| Compound | Space group | System | Method | Result | measured |
|---|---|---|---|---|---|
| h-BN | P63/mmc | - | GW (G₀W₀@PBE) | calculated VBM–CBM gap 4.92 eV | band gap 5.9 eV (h-BN, approximate) |
| hexagonal InTe | P63/mmc, hexagonal | constrained to the InSe lattice | PET-OMat-S+D3(BJ) (machine-learned potential) | c44 5.69 GPa; Poisson's ratio νH in the Hill approximation 0.398 | - |
| Mn3CoNi8 | Pmmm | - | DFT (PBEsol) | V/N 10.7 A^3/atom | - |
| SrTi2HfO6 | P4/mmm | - | MACE-MPA-0 (machine-learned potential) | V/N 11.8 A^3/atom | - |